crystal; symmetry; functional; total magnetic moment per atom [μB/atom]
CuO8P2Ti; P1; r2SCAN+U; 0.03
Ge4MoV; C2/m; DFT-r2SCAN; 0.00